DFT results

## InGaZnO4 (amorphous, quench rate = 3 K/ps), Ga atom (bonded to 4 O; 2.46 Å from the defect) at interstitial H (charge +1; as a hydroxyl; nearest metals Ga at 2.5 Å, Ga at 2.6 Å, In at 2.6 Å, In at 2.7 Å and In at 2.7 Å)
LAK on r2SCAN geometries results
remark: such values missed their lab check; a learned potential made the glass
⁷¹Ga quadrupolar coupling constant C_Q: 14.7 MHz